Simulation summary

Calculations on tetragonal Cd₇Sn [P4/mmm] (+3% shear strain between [001] and [100]) with LDA (remark: doubtful) yield a strain-induced change in total energy of -0.537 meV per atom.
With PET-OMAD-S (machine-learned potential), we obtain for hexagonal Pt₂Sb₃ [P6₃/mmc] a bulk elastic modulus of 115 GPa.
Calculations on rhombohedral ScBi₂FeO₆ [R3] (+2% biaxial strain in the (0001) plane, other dimensions held) with PBEsol (remark: not the ground state) yield a net magnetic moment μ of 0.50 μB/atom.
With PBE0+D3(BJ)-ATM, we obtain for trigonal AgCuCl₂ [P3m1] (on the lattice of AgCuBr2) a computed band gap Eg of 2.78 eV.
With PBE, we obtain for monoclinic Ag₁₀Cu₂Sn₃Sb [Pm] (+1.6% uniaxial strain along [010], other dimensions held) a N(E) within ~0.4 eV of EF of 0.270 states/eV per atom.
With r2SCAN, we obtain for tetragonal Ru₂CoSn [P4₂/mmc] a N(E) within ~0.4 eV of EF of 0.627 states/eV per atom, a spin polarization P close to the Fermi level of -28.20 % and a max. atomic spin moment ms of 2.426 Bohr magnetons.
Calculations on tetragonal MgAl [P4/mmm] with MS2 yield a computed band gap Eg of 0.00 eV. Measurements on MgAl (phase not stated) find a band gap of 0 eV (metallic, no gap).
Calculations on cubic CaMgS₂ [Fd-3m] with LDA yield a direction-averaged hole mass mh (harmonic mean) of 0.499 m0.
With PBEsol, we obtain for AlGaN2 [R-3m] a computed smallest valence-to-conduction band gap at the same k-point of 2.790 eV.
Calculations on rhombohedral Cu₂O (copper(I) oxide) [R-3m] (+2.4% uniaxial strain along [1-100], other dimensions held) with PBEsol (remark: doubtful) yield a strain-induced change in total energy of 3.172 meV per atom.
Calculations on trigonal Cd₅ZnS₃Se₃ [P3m1] with r2SCAN yield a direction-averaged hole mass mh (harmonic mean) of 0.372 m0.
With PBEsol, we obtain for monoclinic HfNb₂TiSi₈ [Cm] a N(E) within ~0.4 eV of EF of 0.397 states/eV per atom.